Simulation summary

Ga2O3 [C2/m], β-gallia-type structure, axes b < c < a, β = 104°, in tension along [010], other stresses relaxed by HSE06 on r2SCAN geometries (remark: the same calculation in r2SCAN missed its lab check; in r2SCAN an instability sets in before the peak) → ideal tensile strength estimated at the r2SCAN peak strain 24.6 GPa
amorphous In-Zn oxide (In:Zn = 1:3), O atom (bonded to 2 In and 1 Zn; 3.23 Å from the defect) at an O vacancy (charge 0; the missing O was bonded to 2 In and 2 Zn; nearest metals Zn at 1.6 Å, Zn at 1.8 Å, In at 1.9 Å, In at 2.8 Å and Zn at 2.9 Å) by DFT (r2SCAN) (remark: such values missed their lab check; a learned potential made the glass) → nuclear quadrupole coupling constant C_Q of ¹⁷O -3.01 MHz, electric-field-gradient (EFG) asymmetry η 0.88
baddeleyite-type HfO2, H-Al pair (H(i)–Al(Hf)), net spin 1 μB at charge +1 and 0 μB at charge 0 by DD-r2SCAN (remark: the same atoms are lower as another defect) → offset ΔQ of the potential energy curve minima for charge states +1 and 0 3.08 amu^½ Å, largest atom displacement on changing charge state, +1/0 0.15 Å
amorphous Si3N4 with 4.3 NH2 and 4.3 NH per nm², carrying the product of Mo(C6H6)2 → Mo(C6H6)* + C6H6, reaction Mo(C6H6)* + H2 → Mo(H2)* + C6H6 (with the co-reactant's H-H bond parted), 1.16 nm² cell by rev-vdW-DF2//r2SCAN+rVV10 (remark: not checked against measurements; its edge-sharing tetrahedra may be unusually reactive; one patch of a glass that a learned potential made; the precursor's own reaction is doubtful; the slab has a lower form) → ΔE_rxn (separated reactants → separated products) 2.32 eV
amorphous InGaZnO4, O vacancy (charge +1; the missing O was bonded to 1 In, 2 Ga and 1 Zn; nearest metals Ga at 2.0 Å, In at 2.4 Å, Ga at 2.5 Å, Ga at 2.8 Å and Zn at 2.9 Å) by hybrid DFT (HSE06) (remark: not checked against measurements; a learned potential made the glass; it may ionize in a larger cell) → energy relative to the average of the states with one more and one fewer electron (positive means this form is never stable) 0.59 eV
amorphous SiO2 with a surface OH concentration of 4.1 × 10¹⁴ cm⁻², etch step (*O)3Si(OH) + HF(g) + HF(g) → (*O)2SiF(OH) + *OH + HF(g) (HF breaking the Si-O back bond, with a second HF as the proton's relay), at a site where one Si atom starts bonded to O at 1.59, O at 1.61, O at 1.64, O at 1.65 Å, 1.45 nm² cell by ωB97M-V//r2SCAN+rVV10 (remark: not checked against measurements; one patch of a glass that a learned potential made; one site of one small amorphous model; the surface is metastable, as it has a lower form) → E_coads of both molecules before reaction (negative if bound) -1.13 eV, ΔE_rxn (separated reactants → separated products) -0.15 eV, lowest reaction energy found among the sites, separated reactants to separated products -1.39 eV, reaction energy with products still adsorbed, relative to the separated reactants -0.46 eV
S at the asymmetric 52.2° grain boundary (3 -4 0)/(2 -11 10) (Σ75) in fcc Cu, lowest arrangement found, 4.17 solute atoms per nm² by RPBE (remark: not checked against measurements; the solute changed the boundary's structure; a lower structure may exist) → average segregation energy per solute atom, referenced to the solute's most stable site in bulk Cu (negative = bound) -0.93 eV
cyclo[CH(CH2CH3)CH2CH2CH2CH2] adsorbed on Ni-terminated δ-Ni2Si(100) (axes b < a < c) by r2SCAN+rVV10//rev-vdW-DF2 (remark: the same calculation in rev-vdW-DF2 missed its lab check on binding energies) → harmonic-oscillator adsorption free energy at 10 Pa, 200 °C 0.20 eV, harmonic-oscillator adsorption free energy at 10 Pa, 300 °C 0.46 eV, harmonic-oscillator adsorption free energy at 10 Pa, 400 °C 0.72 eV
gaseous NiCl2(NMe3), name: dichloro(trimethylamine)nickel by PBE0-D3(BJ)//ωB97X-D3(BJ) (remark: not checked against measurements) → vertical ionization energy 9.45 eV, adiabatic ionisation energy (cation relaxes to weakly associated fragments) 8.64 eV, vertical first electron affinity 1.65 eV, EA_ad 1.83 eV, vertical detachment energy of the anion 1.98 eV
gas-phase dissociative ionization e⁻ + WO2(OMe)2 → WO(OMe)2⁺ + O + 2 e⁻ by PBE0-D3(BJ)//ωB97X-D3(BJ) (remark: not checked against measurements) → thermodynamic threshold energy at 0 K 14.05 eV
Cr diffusion along the Σ7 (321)[-111] symmetric tilt grain boundary in fcc Au by RPBE (remark: the same calculation in r2SCAN missed its lab check) → ΔE_sub of Cr relative to the most stable Cr state there 0.00 eV, ΔE(Cr_Au–V_Au) vs. the lowest-energy Cr configuration there 0.24 eV, relative energy of the Cr interstitial or interstitialcy, referenced to the most stable Cr state there 0.52 eV
one HCl molecule on free-standing nanoporous graphene (one C6 ring removed, 6 pore-edge C atoms replaced by N), at the transition state for passing through by r2SCAN+rVV10 → centre-of-mass distance to the sheet's mid-plane 0.00 Å, lateral dist. from CoM to defect center 0.05 Å, acute angle between the line from the molecule's Cl to its H and the sheet's normal 90 degrees, q_Bader(molecule) -0.01 e, shortest contact distance d_min from H in the molecule to N in the sheet 1.65 Å, Cl-H bond length in the molecule 1.310 Å